| Compound | System | Functional | Remark | Ga 2p3/2 binding energy (referenced to the vacuum level of the adsorbate-free surface, calibrated to one measured line) [eV] |
|---|---|---|---|---|
| pristine GaN (10-10) facet | surface Ga atom (bonded to 3 N, and to C of the adsorbate; 0.1 Å above the adsorbate-free surface's top heavy atom; one of 2 alike) beside reacted AlEt3 (split into C2H5Al (on Ga and N) and 2 × C2H5 (on Ga)), surface coverage 1.01 nm⁻² | PBEsol ΔSCF on r2SCAN+rVV10 geometries | its lab check passed, but had no case like this; its calibration, in a metal, may not carry over; other products may be lower | 1121.46 |